Computed values

At the r²SCAN shifted to the HSE06 gap level, F7Hg2Rb3 [I4/mmm] shows a long-wavelength refractive index of 1.57, an electronic dielectric constant of 2.45, an optical constant n at 589 nm of 1.59, a double refraction at long wavelengths of 0.000, a birefringence (λ = 589 nm) of 0.002 and an Abbe value of 36.
At the r²SCAN+rVV10 shifted to the HSE06 gap level, S2Se2SiSr2 [P21/m] shows a long-wavelength refractive index of 2.25, an electronic dielectric constant of 5.04, an optical constant n at 589 nm of 2.34, a double refraction at long wavelengths of 0.085, a birefringence (λ = 589 nm) of 0.099 and an Abbe value of 19.
At the r²SCAN+U shifted to the HSE06 gap level, Cr4F11O [P1] shows a long-wavelength refractive index of 1.76, an electronic dielectric constant of 3.11, an optical constant n at 589 nm of 1.85, a double refraction at long wavelengths of 0.322, a birefringence (λ = 589 nm) of 0.468 and a lowest photon energy with direct absorption coefficient α_dir ≥ 1 μm⁻¹ of 2.74 eV.
At the r²SCAN+rVV10 shifted to the HSE06 gap level, C18H28N2O2 [P-1] shows a long-wavelength refractive index of 1.69, an electronic dielectric constant of 2.86, an optical constant n at 589 nm of 1.72, a double refraction at long wavelengths of 0.167, a birefringence (λ = 589 nm) of 0.191 and an Abbe value of 32.
At the r²SCAN+rVV10 shifted to the HSE06 gap level, I2Se2Zr [C2/m] shows a long-wavelength refractive index of 2.54, an electronic dielectric constant of 6.47, an optical constant n at 589 nm of 3.06, a double refraction at long wavelengths of 0.168, a birefringence (λ = 589 nm) of 0.758 and a lowest photon energy with direct absorption coefficient α_dir ≥ 1 μm⁻¹ of 2.03 eV.
According to r²SCAN shifted to the HSE06 gap, F9PdPt2 [C2] has a long-wavelength refractive index of 2.68, an electronic dielectric constant of 7.21, an optical constant n at 589 nm of 3.20, a double refraction at long wavelengths of 0.433, a birefringence (λ = 589 nm) of 2.738 and a lowest photon energy with direct absorption coefficient α_dir ≥ 1 μm⁻¹ of 1.11 eV.
At the r²SCAN+U shifted to the HSE06 gap level, Br6KNa2U [R3] shows a long-wavelength refractive index of 1.73, an electronic dielectric constant of 2.99, an optical constant n at 589 nm of 1.77, a double refraction at long wavelengths of 0.002, a birefringence (λ = 589 nm) of 0.002 and an Abbe value of 20.
According to r²SCAN shifted to the HSE06 gap, Yb(CH3ON)2(HCO2)3 [C2] has a long-wavelength refractive index of 1.55, an electronic dielectric constant of 2.41, an optical constant n at 589 nm of 1.57, a double refraction at long wavelengths of 0.031, a birefringence (λ = 589 nm) of 0.030 and an Abbe value of 63.
At the r²SCAN shifted to the HSE06 gap level, F11Hf2Y [Ibam] shows a long-wavelength refractive index of 1.50, an electronic dielectric constant of 2.24, an optical constant n at 589 nm of 1.51, a double refraction at long wavelengths of 0.019, a birefringence (λ = 589 nm) of 0.020 and an Abbe value of 92.
According to r²SCAN+rVV10 shifted to the HSE06 gap, AlCrSe3 [P21/m] has a long-wavelength refractive index of 2.74, an electronic dielectric constant of 7.49, an optical constant n at 589 nm of 3.26, a double refraction at long wavelengths of 0.151, a birefringence (λ = 589 nm) of 0.371 and a lowest photon energy with direct absorption coefficient α_dir ≥ 1 μm⁻¹ of 2.07 eV.
At the r²SCAN shifted to the HSE06 gap level, ErLi4Se8Y3 [R-3m] shows a long-wavelength refractive index of 2.46, an electronic dielectric constant of 6.03, an optical constant n at 589 nm of 2.62, a double refraction at long wavelengths of 0.099, a birefringence (λ = 589 nm) of 0.136 and a lowest photon energy with direct absorption coefficient α_dir ≥ 1 μm⁻¹ of 3.54 eV.
At the r²SCAN shifted to the HSE06 gap level, AgInGe2O6 [C2/c] shows a long-wavelength refractive index of 1.91, an electronic dielectric constant of 3.67, an optical constant n at 589 nm of 1.98, a double refraction at long wavelengths of 0.063, a birefringence (λ = 589 nm) of 0.068 and a lowest photon energy with direct absorption coefficient α_dir ≥ 1 μm⁻¹ of 2.68 eV.
According to r²SCAN+U shifted to the HSE06 gap, GeO5PV [P-1] has a long-wavelength refractive index of 1.89, an electronic dielectric constant of 3.57, an optical constant n at 589 nm of 1.93, a double refraction at long wavelengths of 0.099, a birefringence (λ = 589 nm) of 0.116 and an Abbe value of 26.
According to r²SCAN+rVV10 shifted to the HSE06 gap, Rb3S8Tb3Te [R-3m] has a long-wavelength refractive index of 2.42, an electronic dielectric constant of 5.85, an optical constant n at 589 nm of 2.70, a double refraction at long wavelengths of 0.247, a birefringence (λ = 589 nm) of 0.428 and a lowest photon energy with direct absorption coefficient α_dir ≥ 1 μm⁻¹ of 2.64 eV.
According to r²SCAN+U shifted to the HSE06 gap, NbO4Ti [C2/m] has a long-wavelength refractive index of 2.33, an electronic dielectric constant of 5.45, an optical constant n at 589 nm of 2.56, a double refraction at long wavelengths of 0.199, a birefringence (λ = 589 nm) of 0.737 and a lowest photon energy with direct absorption coefficient α_dir ≥ 1 μm⁻¹ of 1.57 eV.
According to r²SCAN shifted to the HSE06 gap, AlCuSTe [I212121] has a long-wavelength refractive index of 2.64, an electronic dielectric constant of 6.97, an optical constant n at 589 nm of 2.88, a double refraction at long wavelengths of 0.038, a birefringence (λ = 589 nm) of 0.099 and a lowest photon energy with direct absorption coefficient α_dir ≥ 1 μm⁻¹ of 1.98 eV.
At the r²SCAN shifted to the HSE06 gap level, CrMgO4 [Cmcm] shows a long-wavelength refractive index of 2.09, an electronic dielectric constant of 4.36, an optical constant n at 589 nm of 2.18, a double refraction at long wavelengths of 0.026, a birefringence (λ = 589 nm) of 0.026 and an Abbe value of 16.
According to r²SCAN+U+rVV10 shifted to the HSE06 gap, Ca2MnBr6 [C2/m] has a long-wavelength refractive index of 1.83, an electronic dielectric constant of 3.33, an optical constant n at 589 nm of 1.86, a double refraction at long wavelengths of 0.037, a birefringence (λ = 589 nm) of 0.040 and an Abbe value of 33.
According to r²SCAN+rVV10 shifted to the HSE06 gap, Cs3Sm2TbTe6 [C2/m] has a long-wavelength refractive index of 2.48, an electronic dielectric constant of 6.15, an optical constant n at 589 nm of 2.79, a double refraction at long wavelengths of 0.123, a birefringence (λ = 589 nm) of 0.238 and a lowest photon energy with direct absorption coefficient α_dir ≥ 1 μm⁻¹ of 2.69 eV.
At the r²SCAN+rVV10 shifted to the HSE06 gap level, GeH6Na2O6 [R-3] shows a long-wavelength refractive index of 1.58, an electronic dielectric constant of 2.49, an optical constant n at 589 nm of 1.59, a double refraction at long wavelengths of 0.023, a birefringence (λ = 589 nm) of 0.023 and an Abbe value of 67.
According to r²SCAN+U shifted to the HSE06 gap, Cl6CrMgNa [P-31c] has a long-wavelength refractive index of 1.77, an electronic dielectric constant of 3.13, an optical constant n at 589 nm of 1.81, a double refraction at long wavelengths of 0.025, a birefringence (λ = 589 nm) of 0.029 and an Abbe value of 28.
At the r²SCAN+rVV10 shifted to the HSE06 gap level, Br2O2SmTb [P4mm] shows a long-wavelength refractive index of 2.01, an electronic dielectric constant of 4.05, an optical constant n at 589 nm of 2.05, a double refraction at long wavelengths of 0.086, a birefringence (λ = 589 nm) of 0.092 and an Abbe value of 37.
According to r²SCAN+U shifted to the HSE06 gap, Ba4Mo3O12Y [Immm] has a long-wavelength refractive index of 2.48, an electronic dielectric constant of 6.17, an optical constant n at 589 nm of 2.79, a double refraction at long wavelengths of 0.132, a birefringence (λ = 589 nm) of 1.470 and a lowest photon energy with direct absorption coefficient α_dir ≥ 1 μm⁻¹ of 1.23 eV.
According to r²SCAN shifted to the HSE06 gap, CCaFO3Rb [P-62m] has a long-wavelength refractive index of 1.54, an electronic dielectric constant of 2.36, an optical constant n at 589 nm of 1.55, a double refraction at long wavelengths of 0.101, a birefringence (λ = 589 nm) of 0.107 and an Abbe value of 72.